Within PBEsol, a neutral lanthanum vacancy (next to 2 Ir) in intermetallic La₅IrGa₂ (Pbam) (32-atom cell) is found to have a density of electronic states g(E) within roughly 0.4 eV on either side of the Fermi level of 1.046 states/eV per atom. intermetallic Sr₂Au₄AgZn₃ (C222) was studied in r2SCAN+rVV10, where its density of electronic states g(E) within roughly 0.4 eV on either side of the Fermi level equals 0.365 states/eV per atom. A neutral germanium vacancy in Sr₃AuIn₃Ge₂ (strontium gold indium germanide) (P31m) (27-atom cell) was studied in EV93, where its density of electronic states g(E) within roughly 0.4 eV on either side of the Fermi level equals 0.287 states/eV per atom. intermetallic TaW (R3) was studied in rSCAN, where its density of electronic states g(E) within roughly 0.4 eV on either side of the Fermi level equals 0.839 states/eV per atom. Within HISS, niobium replacing vanadium (site 2 of 3) in intermetallic V₅Pd (C2/m) (1 in 20) is found to have a density of electronic states g(E) within roughly 0.4 eV on either side of the Fermi level of 0.679 states/eV per atom. Within r2SCAN+SOC, Ni₃C (nickel carbide) (R3̄c) is found to have a density of electronic states g(E) within roughly 0.4 eV on either side of the Fermi level of 0.581 states/eV per atom. Al substituting for Sn in alpha-Sn (Fd-3m) (6.25% Al) was studied in rev-vdW-DF2, where its density of electronic states g(E) within roughly 0.4 eV on either side of the Fermi level equals 0.207 states/eV per atom. Within PBEsol, intermetallic CrPt₄Cu₃ (C2/m) is found to have a density of electronic states g(E) within roughly 0.4 eV on either side of the Fermi level of 0.755 states/eV per atom and a highest spin magnetic moment among all atomic sites of 2.407 Bohr magnetons. UFeSi (Pnma) was studied in HISS, where its density of electronic states g(E) within roughly 0.4 eV on either side of the Fermi level equals 0.183 states/eV per atom. Within HSE06, intermetallic Ta₄FeZn (P4/mcc) is found to have a density of electronic states g(E) within roughly 0.4 eV on either side of the Fermi level of 0.731 states/eV per atom. Within v2-sregTM, MnAgIn₂Se₄ (manganese silver indium selenide) (I4̄2m) is found to have a density of electronic states g(E) within roughly 0.4 eV on either side of the Fermi level of 0.311 states/eV per atom, a spin polarization near the Fermi level of -48.99 % and a highest spin magnetic moment among all atomic sites of 4.034 Bohr magnetons. Within HSE12s, In substituting for Au (next to 6 Al and 4 Au) in Au3Al2 (Pnma) (1 in 24) is found to have a density of electronic states g(E) within roughly 0.4 eV on either side of the Fermi level of 0.191 states/eV per atom. A neutral N vacancy (site 2 of 3) in Ti2CrN3 (P-3m1) (48-atom cell) was studied in r2SCAN, where its density of electronic states g(E) within roughly 0.4 eV on either side of the Fermi level equals 0.340 states/eV per atom, its spin polarization near the Fermi level equals -22.59 %, its total spin magnetic moment of the cell equals 16.5 Bohr magnetons and its highest spin magnetic moment among all atomic sites equals 2.390 Bohr magnetons. Within HSE12s, intermetallic Au₃Ag₇In₂ (P3m1) is found to have a density of electronic states g(E) within roughly 0.4 eV on either side of the Fermi level of 0.279 states/eV per atom. Within HSE12s, N substituting for Se (site 3 of 6) in NbWMoSe6 (Cm) (1 in 18) is found to have a density of electronic states g(E) within roughly 0.4 eV on either side of the Fermi level of 0.280 states/eV per atom. Within rVV10, Nb₂FeTeS₅ (Cm) is found to have a density of electronic states g(E) within roughly 0.4 eV on either side of the Fermi level of 0.427 states/eV per atom, a spin polarization near the Fermi level of -56.23 % and a highest spin magnetic moment among all atomic sites of 2.166 Bohr magnetons. Within WC, La4Ni3Sb8 (P-4m2) is found to have a density of electronic states g(E) within roughly 0.4 eV on either side of the Fermi level of 0.580 states/eV per atom. Within r2SCAN, iron replacing ruthenium in YRu₂Ga₂C (yttrium ruthenium gallium carbide) (P4/mmm) (1 in 8) is found to have a density of electronic states g(E) within roughly 0.4 eV on either side of the Fermi level of 0.435 states/eV per atom. Si substituting for As (4-fold site) in Ca2MgRh4As3 (P-4m2) (1 in 12) was studied in HSEsol, where its density of electronic states g(E) within roughly 0.4 eV on either side of the Fermi level equals 0.297 states/eV per atom. Within HISS+SOC, La5FeAg2 (Pbam) is found to have a density of electronic states g(E) within roughly 0.4 eV on either side of the Fermi level of 0.878 states/eV per atom. Germanium replacing aluminum (next to 2 Co and 6 Fe) in intermetallic FeCoAl₂ (Pmma) (1 in 16) was studied in vdW-DF2 (remark: doubtful), where its density of electronic states g(E) within roughly 0.4 eV on either side of the Fermi level equals 0.651 states/eV per atom and its spin polarization near the Fermi level equals -18.25 %. Within BLYP, CoPdO₂ delafossite is found to have a density of electronic states g(E) within roughly 0.4 eV on either side of the Fermi level of 0.269 states/eV per atom. Sr₃Au₂Rh₂Ge₄ (strontium gold rhodium germanide) (C2/m) was studied in TM, where its density of electronic states g(E) within roughly 0.4 eV on either side of the Fermi level equals 0.469 states/eV per atom. Tin replacing indium in Sc₂InAlC (scandium indium aluminum carbide) (P4/mmm) (1 in 6) was studied in r2SCAN+SOC, where its density of electronic states g(E) within roughly 0.4 eV on either side of the Fermi level equals 0.296 states/eV per atom.